- saddle point for breaking the Ti-O bond of the Ti(OH)₃-OTi(OH)₃ cluster (TiO₂ model) by the OH⁻ anion in water, 4 further explicit waters, etchant at 1 mol/L, hydrolysis; at this point: Ti-O breaks: B3LYP-D4/C-PCM Ti-O distance (bond to the leaving group) 3.119 Å, magnitude of the imaginary frequency 41 cm-1
- solid Gd(C10H10F7O2)3(bipy) (C10H10F7O2 has SMILES CC(C)(C)C(=O)C=C([O-])C(F)(F)C(F)(F)C(F)(F)F), molecular crystal, space group P21/c, 4 formula units per primitive cell, hypothetical packing copied from the Dy analogue: r²SCAN+rVV10//rev-vdW-DF2 (remark: the same calculation in rev-vdW-DF2 missed its lab check on differences between like compounds) static sublimation energy (no vibrations) 219.4 kJ/mol, sublimation enthalpy at 298 K (estimated as the static energy minus 2RT) 214.4 kJ/mol
- non-polar orthorhombic (Pbcn) Hf0.5Zr0.5O2 with Al on 12.5% of the cation sites and Mo on 6.25% of the cation sites, stress-free, one quasi-random Hf13Zr13Al4Mo2O64 cell: HSE06 on r²SCAN+rVV10 geometries (remark: not checked against measurements) calculated band gap (counting any defect levels) 3.20 eV
- Al₃Ru₂ (space group I4/mmm, #139), Bᵢ defect, ground-state configuration, B adjacent to 2 Al and 4 Ru: r2SCAN Bader charge of B -0.99 e, Bader volume of B 9.6 Å³
- amorphous In-Zn-O with In:Zn = 1:1, O atom (bonded to 2 In and 2 Zn at 1.93 to 2.20 Å) (the lower in coupling of 2 such), no defects, quench #7: r2SCAN (remark: such values missed their lab check; a learned potential made the glass) quadrupole coupling C_Q of ¹⁷O 0.96 MHz, field-gradient asymmetry η 0.71
- single-silanol-terminated (101) surface of α-cristobalite SiO₂ with a hydroxyl density of 4.9 nm⁻², etch step H(g) → H (on the site's own Si), with the surface's Si-C parted (the first reaction of H• near the Si-O back bond of (*CH2)2(*O)SiF; CH2 in place of two of the site's O neighbours), cell area 1.63 nm²: HSE06-D3(BJ)//r²SCAN+rVV10 (remark: this method missed its lab check on barriers; another bond may react more easily; semilocal DFT tends to lower or remove radicals' barriers) activation barrier (from the adsorbed state) 0.83 eV, transition-state energy (relative to the separated reactants) 0.74 eV, reverse barrier 0.53 eV
- solid Cd2(C12H28NP2Se2)2(Me)2 (C12H28NP2Se2 has SMILES CC(C)P(=[Se])(N=P([Se-])(C(C)C)C(C)C)C(C)C), crystal of discrete molecules packed in P1̄, 1 f.u. in the primitive cell: r²SCAN+rVV10//rev-vdW-DF2 (remark: the same calculation in rev-vdW-DF2 missed its lab check on differences between like compounds; melting and decomposition are ignored) log10 of the vapor pressure in Pa (25 °C) -8.8, log10 of the vapor pressure in Pa (150 °C) -0.9, log10 of the vapor pressure in Pa (200 °C) 1.1, log10 of the vapor pressure in Pa (250 °C) 2.7, sublimation temperature at a vapor pressure of 1 Torr 504 K
- ligand redistribution TaH₂(CH₃O)₃(g) + BH₃(g) → TaH₃(CH₃O)₂(g) + BH₂OCH₃(g): ωB97X-D3(BJ) Ta-O distance (reacting bond in the first reactant) 1.88 Å, Ta-O Mayer bond order (reacting bond in the first reactant) 1.15, Hirshfeld charge on the Ta in the first reactant 0.70 e, B-H distance (reacting bond in the second reactant) 1.20 Å, B-H Mayer bond order (reacting bond in the second reactant) 0.98, Hirshfeld charge on the B in the second reactant 0.18 e
- clean (111) surface of aluminum, N atom (bonded to N, and to 3 Al of the surface) of intact adsorbed N2O, adsorbate coverage of 0.91 per nm²: RPBE ΔSCF on r²SCAN+rVV10 geometries (remark: its lab check passed, but had no case like this; at best metastable, as a reacted form is lower) core-level N 1s binding energy (from the Fermi level, calibrated to one measured line) 397.94 eV
- wurtzite AlN (space group P6₃mc, #186), Pd_Al defect, charge +1, spin 1, about C3v symmetry, nucleus: Al with 4 N at 1.87 to 1.93 Å, 3.19 Å from the atom with the most spin, mean of 3 alike: HSE06 (remark: the isotropic part lacks core polarization) principal ²⁷Al hyperfine value (smallest in size) 2.91 MHz, principal ²⁷Al hyperfine value (middle in size) 3.30 MHz, principal ²⁷Al hyperfine value (largest in size) 4.52 MHz
- monoclinic HfO₂ (space group P2₁/c, #14), Ir_Hf defect, charge 0, spin 1/2, about C1 symmetry, nucleus: O with 3 Hf at 2.08 to 2.13 Å, 2.67 Å from the atom with the most spin: DD-PBE0 on HSE06 geometries isotropic ¹⁷O hyperfine coupling a -25.9 MHz, axial ¹⁷O hyperfine coupling b (A∥ = a + 2b) -10.5 MHz, quadrupole coupling eQVzz/h of ¹⁷O 1.02 MHz, net spin on the atom (in its Voronoi cell) 0.066 electrons
- clean Si(001)-2×1, strained by −3.0% in its plane, reaction Sb (second layer) + Si (top layer) → Sb (top layer) + Si (second layer) (direct exchange between the top two layers; the two bonded atoms swap places directly, with no adatom or vacancy to help), 2.22 nm² cell: RPBE//r²SCAN+rVV10 (remark: not checked against measurements; may be too high, as neighbouring dimers tilt alike at a saddle) activation barrier (largest rise from a minimum to a saddle) 0.43 eV